First-principles data

Crystal, Space group, Case, Method, "CTE anisotropy Δα (max − min over a, b and c) between 300 K and 800 K, from MD using a universal MLIP [×10⁻⁶ K⁻¹]"
Sr2PdIn3, Cm, temperature: 800, PET-MAD, 17.2